## ordered W₀.₅Mo₀.₅STe (Cm), sheet, 2-layer stack
rev-vdW-DF2 results
hole effective mass (harmonic mean over directions): 1.815 m_e

## spinel GaFe₂O₄
PBE+U results
calculated band gap: 0.00 eV

## Hf2CS (R-3m)
MS2 results
remark: doubtful
DOS within ~0.4 eV of EF: 0.278 states/eV per atom

## Cs2CrS2 (Ibam), Br substituting for S, 25% Br
DFT (PBEsol) results
net spin magnetic moment per cell: 9 Bohr magnetons
highest spin magnetic moment among all atomic sites: 3.383 Bohr magnetons

## AlCoAg (I4mm), neutral Co-site vacancy, 27-atom supercell, referenced to the pure elements
DFT (r2SCAN) results
remark: doubtful: it includes the strain energy of another functional's geometry
formation energy: 0.19 eV

## WSSe (P6̄m2), neutral W-site vacancy (next to 6 Se), 24-atom supercell, referenced to the pure elements
PET-OMat-S+D3(BJ) (machine-learned potential) results
formation energy: 4.42 eV

## ordered In₀.₄Ga₀.₄Al₀.₂As (Cm)
MACE-MPA-0 (machine-learned potential) results
volume: 25.9 Å³/atom

## ZnTe, (110) face, 13.1-Å-thick slab
CHGNet 0.3.0 (machine-learned potential) results
surface formation energy: 0.09 J m⁻²
observed: surface energy = 0.56 J/m² ((110) face, fracture energy, fracture experiments)